Calculations on Cd3Cu (Pmm2, no. 25) with r²SCAN+D4 yield a mean atomic volume of 18.2 Å^3/atom.
Calculations on Ca4Sc6O13 (I-43m, no. 217) with HSE06 hybrid DFT yield a mean atomic volume of 17.9 Å^3/atom.
With MACE-MPA-0 (machine-learned potential), we obtain for Hf3SnO8 (P2, no. 3) a mean atomic volume of 12.4 Å^3/atom.
With r²SCAN+SOC, we obtain for Hf4RhZn (P4/mmm) (+2% biaxial strain in the (001) plane) a mean atomic volume of 19.3 Å^3/atom.